DFT results

We ran HSE06 hybrid DFT on Ga2InP2Sb (Imm2, orthorhombic) and found that its volume is 24.7 Å³/atom.